When substitutional Cr in diamond cubic Si (charge -1, spin 3/2, about C3v symmetry, nucleus: Si with 4 Si at 2.33 to 2.36 Å, 4.01 Å from the atom with the most spin, mean of 3 alike) is calculated with HSE06 (remark: the isotropic part lacks core polarization), the ²⁹Si isotropic hf coupling (Axx + Ayy + Azz)/3 is -12.3 MHz and the silicon-29 dipolar hyperfine coupling constant (A∥ − A_iso)/2 is -0.99 MHz.
When a Si-on-C antisite in 4H-SiC (4H polytype, charge +1, spin 1/2, on the quasi-cubic site of C, about C1 symmetry, nucleus: Si with 3 C at 1.87 to 1.88 Å and 1 Si at 2.16 Å, 2.16 Å from the atom with the most spin) is calculated with DD-PBE0 on HSE06 geometries (remark: the isotropic part lacks core polarization), the ²⁹Si isotropic hf coupling (Axx + Ayy + Azz)/3 is 9.61 MHz and the silicon-29 dipolar hyperfine coupling constant (A∥ − A_iso)/2 is 0.52 MHz.